Simulation summary

intermetallic Mn<sub>2</sub>CoGa [F-43m] was studied in r²SCAN, where its average DOS within approximately ±0.2 eV of the Fermi level equals 0.253 states/eV per atom, its mean carrier speed at the Fermi energy equals 6.679 10⁵ m/s, its spin polarisation of the electronic states near the Fermi level equals 67.83 % and its maximum atom-resolved spin moment equals 3.675 μ_B. Within LDA, MgLaNi2Ga2 [P-3m1] is found to have an average DOS within approximately ±0.2 eV of the Fermi level of 0.635 states/eV per atom. PtPbAsO<sub>6</sub> [P312] was studied in GGA-PBEsol, where its average DOS within approximately ±0.2 eV of the Fermi level equals 0.396 states/eV per atom, its G<sub>VRH</sub> equals 53.55 GPa, its Hill-averaged Young's modulus equals 136.1 GPa, its elastic constant C<sub>11</sub> equals 255.1 GPa, its elastic constant C<sub>12</sub> equals 123.4 GPa and its elastic constant C<sub>13</sub> equals 56.37 GPa. intermetallic CoPdNi<sub>4</sub> [P3m1] was studied in r2SCAN+rVV10, where its average DOS within approximately ±0.2 eV of the Fermi level equals 1.134 states/eV per atom, its spin polarisation of the electronic states near the Fermi level equals -72.82 % and its maximum atom-resolved spin moment equals 2.021 μ_B. BaScCu<sub>2</sub>Ge<sub>2</sub> (barium scandium copper germanide) [P-3m1] (same cell size and shape as BaYCu<sub>2</sub>Ge<sub>2</sub>) was studied in GGA-PBEsol, where its average DOS within approximately ±0.2 eV of the Fermi level equals 0.436 states/eV per atom, its direction-averaged Drude plasma frequency equals 3.141 eV, its ħω_p,ab equals 3.440 eV, its Drude ħω_p (c-axis component) equals 2.435 eV, its mean ρ<sub>0</sub> × λ over crystal directions equals 23.25 10⁻¹⁶ Ω m² and its ab-plane ρ × λ equals 20.54 10⁻¹⁶ Ω m². Within rev-vdW-DF2, Sc<sub>4</sub>AsSbBi<sub>2</sub> [P2/m] is found to have an average DOS within approximately ±0.2 eV of the Fermi level of 0.206 states/eV per atom. intermetallic Ti<sub>2</sub>MoNi [Fm-3m] was studied in LAK, where its average DOS within approximately ±0.2 eV of the Fermi level equals 0.474 states/eV per atom and its mean carrier speed at the Fermi energy equals 3.345 10⁵ m/s. Within PBEsol+SOC, ordered Sn<sub>0.5</sub>Ge<sub>0.5</sub> [P6<sub>3</sub>mc] (under uniaxial strain of +1% in the [0001] direction) is found to have an average DOS within approximately ±0.2 eV of the Fermi level of 0.051 states/eV per atom. BaIr<sub>2</sub>P<sub>2</sub> (barium iridium phosphide) [I4/mmm] was studied in SCAN+rVV10, where its average DOS within approximately ±0.2 eV of the Fermi level equals 0.480 states/eV per atom. CrMoNi8 [P4/m] was studied in GGA-PBEsol, where its average DOS within approximately ±0.2 eV of the Fermi level equals 1.159 states/eV per atom. Within WC, D019 MoIr<sub>3</sub> (+2.4% isotropic strain within the (11-20) plane) is found to have an average DOS within approximately ±0.2 eV of the Fermi level of 0.648 states/eV per atom. PdNiAgIn2 [P3m1] was studied in HSE, where its average DOS within approximately ±0.2 eV of the Fermi level equals 0.419 states/eV per atom. Ba<sub>2</sub>LiAuAs<sub>2</sub> (barium lithium gold arsenide) [P-6m2] was studied in GGA-PBEsol, where its average DOS within approximately ±0.2 eV of the Fermi level equals 0.025 states/eV per atom. Within HSE, MoPt2 [Immm] (-1.5% uniaxial strain along [100]) is found to have an average DOS within approximately ±0.2 eV of the Fermi level of 0.478 states/eV per atom, a mean carrier speed at the Fermi energy of 6.649 10⁵ m/s, a strain energy of 4.528 meV atom⁻¹ and a σ (uniaxial, tension positive) of -6.883 GPa. intermetallic Hf<sub>2</sub>Mn<sub>3</sub>Fe [R-3m] (under uniaxial strain of +1% in the [0001] direction) was studied in vdW-DF-cx, where its average DOS within approximately ±0.2 eV of the Fermi level equals 0.992 states/eV per atom, its spin polarisation of the electronic states near the Fermi level equals -0.94 % and its maximum atom-resolved spin moment equals 1.406 μ_B. intermetallic PdZr<sub>2</sub> [I4/mcm] was studied in r2SCAN+SOC, where its average DOS within approximately ±0.2 eV of the Fermi level equals 1.073 states/eV per atom. Within LDA, intermetallic Ir<sub>2</sub>CuAl<sub>4</sub> [R-3m] ([1-100], [11-20] shear strain component = +2.25%) is found to have an average DOS within approximately ±0.2 eV of the Fermi level of 0.266 states/eV per atom. Y<sub>2</sub>MoO<sub>2</sub> (yttrium molybdenum oxide) [I4/mmm] was studied in optB88-vdW (remark: not the ground state), where its average DOS within approximately ±0.2 eV of the Fermi level equals 0.468 states/eV per atom and its maximum atom-resolved spin moment equals 2.837 μ_B. Co<sub>2</sub>Si (cobalt silicide) [Fm-3m] (-2% isotropic strain within the (001) plane) was studied in r2SCAN+SOC, where its average DOS within approximately ±0.2 eV of the Fermi level equals 1.188 states/eV per atom, its maximum atom-resolved spin moment equals 0.486 μ_B and its maximum absolute local orbital moment equals 0.029 μ_B. Within GGA-PBEsol, intermetallic VRh [P2/m] is found to have an average DOS within approximately ±0.2 eV of the Fermi level of 0.735 states/eV per atom, a G<sub>VRH</sub> of 106.2 GPa, a Hill-averaged Young's modulus of 280.0 GPa, a Poisson's ratio (Hill) of 0.318, a longitudinal wave velocity of the polycrystalline aggregate of 6.412 km/s and an aggregate shear-wave velocity V<sub>S</sub> of 3.309 km/s. Within AM05, RhZr [Pm-3m] is found to have an average DOS within approximately ±0.2 eV of the Fermi level of 0.926 states/eV per atom and a mean carrier speed at the Fermi energy of 5.637 10⁵ m/s. Within HSE, intermetallic Ti<sub>2</sub>NbPt [Fm-3m] is found to have an average DOS within approximately ±0.2 eV of the Fermi level of 1.001 states/eV per atom, a mean carrier speed at the Fermi energy of 2.966 10⁵ m/s, a G<sub>VRH</sub> of 47.78 GPa, a Hill-averaged Young's modulus of 132.2 GPa, an elastic constant C<sub>11</sub> of 296.3 GPa and an elastic constant C<sub>12</sub> of 133.8 GPa. TaZrC<sub>2</sub> (tantalum zirconium carbide) [Pmmn] was studied in AM05, where its average DOS within approximately ±0.2 eV of the Fermi level equals 0.279 states/eV per atom. Within LAK, Mn2CoZn [P4mm] (at 2.5 GPa) is found to have an average DOS within approximately ±0.2 eV of the Fermi level of 0.674 states/eV per atom, a mean carrier speed at the Fermi energy of 2.904 10⁵ m/s, a spin polarisation of the electronic states near the Fermi level of -50.19 % and a maximum atom-resolved spin moment of 3.865 μ_B.